Formula & Space group & System & Theory & Remark & Result & measured \\
\hline
CaSc2ZrO6 & R-3 & - & r2SCAN & - & electron effective mass 1.59 m_e & - \\
InGaAl2N4 & P-42m & - & HSE06 & - & calculated band gap 3.12 eV & - \\
Mg2Sc2Rh3 & R-3m & - & LDA & doubtful: it includes the strain energy of another functional's geometry & formation energy -0.67 eV/atom & - \\
Al2BAs3 & P3m1 & +2% biaxial strain in the (0001) plane & MACE-MPA-0 (machine-learned potential) & - & energy relative to the unstrained cell 7.949 meV/atom; mean in-plane stress, positive in tension 3.073 GPa & - \\
Mg3Zn2HgS6 & P3m1 & - & r2SCAN & without LO-TO splitting & highest zone-center phonon 412 cm-1 & - \\
Rb2NaZnF6 & Fm-3m & - & optPBE-vdW & - & volume 15.7 Å³/atom & - \\
Hf2TiSe6 & C2/m & - & r²SCAN+rVV10 & - & volume 24.2 Å³/atom & - \\
ordered Sr0.5Ca0.5O & I41/amd & - & PBEsol & - & electron effective mass 0.53 m_e & - \\
LaAuIn5 & P4/mmm & - & HISS+SOC & - & density of states within about 0.2 eV of the Fermi level 0.311 states/eV per atom & - \\
Bi2InTeSe3Cl & Cm & - & PBEsol & - & volume 27.5 Å³/atom & - \\
AuCu4In3 & Pmm2 & - & MS-B86bl & doubtful: it includes the strain energy of another functional's geometry & formation energy 0.07 eV/atom & - \\
ilmenite CdSnO3 & R-3 & +1.2% biaxial strain in the (10-10) plane & HSE06 & - & calculated band gap 2.72 eV & unstrained CdSnO3 (ilmenite, R-3): band gap 3.07 eV \\
chalcopyrite ZnSnAs2 & - & - & rSCAN & - & calculated smallest direct gap 0.278 eV & band gap 0.73 eV \\
Ti2ZnAl & I4/mmm & - & PBEsol & - & formation energy -0.32 eV/atom & - \\
ordered ZnSe0.5Te0.5 & P-4m2 & - & Stillinger-Weber (force field) & - & energy relative to the P3m1 structure -7.89 meV/atom & - \\
GaAsSSe3 & P1 & - & r2SCAN & without LO-TO splitting & highest zone-center phonon 383 cm-1 & - \\
ordered HfSe1.5Te0.5 & P3m1 & -0.75% uniaxial strain along [1-100] & HSE06+D3(BJ) & - & calculated band gap 0.00 eV & - \\
RbK2TlBr4 & P2/m & +1.2% biaxial strain in the (001) plane & r2SCAN & - & volume 38.0 Å³/atom & - \\
MnGa2S4 & P-3m1 & - & rVV10+SOC & not the ground state & density of states within about 0.2 eV of the Fermi level 0.180 states/eV per atom; largest spin moment on one atom 4.227 μB; largest orbital moment on one atom, in size 0.004 μB & - \\
AlB2N3 & Imm2 & at 8 GPa & PBEsol+D3 & - & calculated smallest direct gap 3.189 eV & - \\
ordered Cd0.2Hg0.8S & I-4 & - & PBEsol & - & calculated band gap 0.00 eV & - \\
SrMgZnN2 & I4mm & - & HSE12s & - & calculated smallest direct gap 1.109 eV & - \\
Al3PAsSb & C2221 & - & r²SCAN+D3(BJ) & doubtful & electron effective mass 0.31 m_e & - \\
AgGaTe2 & I-42d & +2.4% shear strain between [100] and [001] & r2SCAN & without LO-TO splitting & highest zone-center phonon 202 cm-1 & - \\